Computed values

aqueous complex formation ([Co(H₂O)₆]^2+ + C₃H₂O₄^2- = [Co(C₃H₂O₄)(H₂O)₄] + 2 H₂O), ligand, in any protonation state: malonate
functional: PBE0-D3(BJ)/SMD//B3LYP-D4 with 12 explicit outer waters
remark: the same calculation in ωB97M-V/SMD missed its lab check; the method's mean absolute error on like measurements is 2.2 log units
log₁₀ K_bind (25 °C): 6.7